When Sb substituting for Cd in α-CdSO4 (Pmn21) (1 in 4) is calculated with DFT-PBE, the length of lattice vector a is 6.787 Å, the unit-cell parameter b is 4.941 Å, the c lattice constant is 4.925 Å, the mean distance between the dopant and its 6 nearest neighbours is 2.527 Å and the change in average atomic volume is 5.597 %.

When a nanosheet of ScNbPTe2 (R3m, rhombohedral) (1L) is calculated with PBE+D3(BJ), the electronic DOS in a window of about ±0.2 eV centered on the Fermi energy is 0.677 states/eV per atom.

When a neutral O vacancy (site 2 of 3) in theta-Al2O3 (C2/m) (60-atom cell, O-rich) is calculated with DFT-PBE, the E_f is 6.10 eV.

When the (11-20) facet of wurtzite cadmium(II) oxide (5.5 Å thick film) is calculated with DFT-PBEsol, the electron affinity (EA) is 4.97 eV.

We ran DFT-PBE on the (11-20) surface of CoNi2Si6 (P-3m1) (3.8 Å film) and found that its mean nearest-neighbor separation is 2.303 Å, its z_max − z_min of the slab's atomic positions is 2.110 Å and its closest atom–atom distance is 2.282 Å.

We ran DFT-PBE on the (0001) facet of Li2AuP (P6_3/mmc, hexagonal) (7.8 Å thick film) and found that its electronic DOS in a window of about ±0.2 eV centered on the Fermi energy is 0.089 states/eV per atom.

When a neutral lithium interstitial in hexagonal lithium peroxide (O-rich case, periodic cell with 32 atoms) is calculated with PBEsol+D3(BJ), the E_f is 2.88 eV.

We ran DFT-PBE on O substituting for N (next to 1 Ge and 3 Zn) in ZnGeN2 (P3m1) (1 in 18) and found that its length of lattice vector a is 3.234 Å, its c lattice constant is 5.348 Å, its mean distance between the dopant and its 4 nearest neighbours is 2.046 Å and its change in average atomic volume is 1.113 %.

When a neutral oxygen-site vacancy (next to 2 Si) in hafnium orthosilicate (Cmmm, orthorhombic) (24-atom supercell, referenced to the pure elements) is calculated with SevenNet-l3i5+D3(BJ) (machine-learned potential), the E_f is 5.40 eV.

We ran DFT-PBEsol on a neutral Al-on-Sb antisite in Al3PAsSb (Cm) (54-atom cell, from the pure elements) and found that its E_f is 2.34 eV.

When a (100) film of GaAlO3 (about 12 Å thick (on the ordered crystal's own axes), with In for the outermost Al) is calculated with HSE06@PBE, the ionization potential (IP) is 7.81 eV.

We ran PET-OMat-S (machine-learned potential) on a tin-for-germanium substitution (site 5 of 5) in Ge5Si7 (R3, rhombohedral) (site fraction 1/10) and found that its energy of substitution is 0.42 eV.

When Mg2Cd2SeTe3 (Cm) is calculated with PBEsol+D3(BJ) (remark: doubtful: it includes the strain energy of another functional's geometry), the heat of formation is -0.56 eV per atom.

We ran DFT-PBE on the (110) surface of chalcopyrite LiGaTe2 (I-42d) (9.1 Å film) and found that its electron affinity (EA) is 3.78 eV.

When the (11-20) facet of LiNbO3-type lithium tantalate (10.3 Å thick film) is calculated with DFT-PBE (remark: doubtful: it includes the strain energy of another functional's geometry), the surface energy γ is 1.12 J m-2.

We ran DFT-PBEsol on MnFeCo2B2 (Fmm2) and found that its electronic DOS in a window of about ±0.4 eV centered on the Fermi energy is 0.815 states/eV per atom, its DOS spin polarization near E_F is -13.40 %, its largest local spin magnetic moment μ_spin is 1.444 Bohr magnetons and its energy relative to the composition-weighted average of FeCoB and MnCoB in their Fmmm forms is -6.192 meV atom⁻¹.

We ran PET-OMat-S (machine-learned potential) on Fe2PtNi9 (P-3m1) and found that its heat of formation is -0.07 eV per atom.

When HfZrTi2N4O2 (P1, triclinic) is calculated with DFT-PBE, the maximum zone-centre phonon frequency ω_max of the modelled cell is 795.6 cm^-1 and the energy relative to the composition-weighted average of ZrTiN2O and HfTiN2O in their Cc forms is 0.349 meV atom⁻¹.

When an antimony-for-sulfur substitution (next to 1 Mo and 2 W) in WMoSSe3 (Cm, monoclinic) (site fraction 1/4) is calculated with DFT (LDA) (remark: doubtful: it includes the strain energy of another functional's geometry), the energy of substitution is 2.64 eV.

When the (100) facet of Sr2Ca2SiGe (Pmn2_1, orthorhombic) (9.8 Å thick film) is calculated with DFT-PBE (remark: doubtful: it includes the strain energy of another functional's geometry), the surface energy γ is 0.73 J m-2.

When AgCu (C2/m, monoclinic) is calculated with EAM (force field), the V/N is 14.8 A^3/atom.

When LiSbO3 (R-3) is calculated with PBE+D3(BJ), the electron effective mass is 0.44 m_e.

We ran DFT (r2SCAN) on the (110) facet of cubic double perovskite barium yttrium tantalate (11.9 Å thick film) and found that its surface energy γ is 1.47 J m-2.

We ran DFT-PBE on a neutral Pb-on-S antisite in galena (PbS) (Fm-3m) (32-atom cell) and found that its theoretical E_LUMO − E_HOMO is 0.000 eV.

When the (10-10) facet of TiVC2 (R-3m, rhombohedral) (4.3 Å thick film) is calculated with DFT-PBE, the mean nearest-neighbor separation is 1.962 Å, the z_max − z_min of the slab's atomic positions is 3.618 Å and the closest atom–atom distance is 1.873 Å.

When In3AlAsP2Sb (Ima2, orthorhombic) is calculated with DFT (r2SCAN), the average distance between As and its 4 nearest neighbours is 2.604 Å.

When Hg substituting for Al (site 2 of 2) in D022 ZrAl3 (I4/mmm) (1 in 27) is calculated with DFT (r2SCAN), the electronic DOS in a window of about ±0.4 eV centered on the Fermi energy is 0.366 states/eV per atom.

When Cr23C6-type Co23B6 is calculated with DFT-PBE, the electronic DOS in a window of about ±0.4 eV centered on the Fermi energy is 1.088 states/eV per atom, the DOS spin polarization near E_F is -60.26 % and the largest local spin magnetic moment μ_spin is 2.009 Bohr magnetons.

We ran GFN1-xTB (tight binding) on an arsenic-for-sulfur substitution (site 5 of 8) in Ti2WMoS8 (P3m1, trigonal) (site fraction 1/24) (remark: doubtful: it relaxed to a cell whose proportions differ from the given one's by over 8%) and found that its electronic DOS in a window of about ±0.4 eV centered on the Fermi energy is 0.514 states/eV per atom.

When a neutral oxygen-site vacancy (site 4 of 4) in yttrium niobate (P2_1, monoclinic) (24-atom supercell, referenced to the pure elements) is calculated with DFT-PBEsol, the E_f is 5.31 eV.

We ran DFT-PBE on S substituting for C in TiTaCN (R3m) (1 in 7) (remark: doubtful: it includes the strain energy of another functional's geometry) and found that its energy of substitution is 1.57 eV.

When a neutral Ge interstitial in GaSiGe2 (P1) (32-atom cell) is calculated with DFT (LDA), the maximum host-atom displacement is 1.775 Å.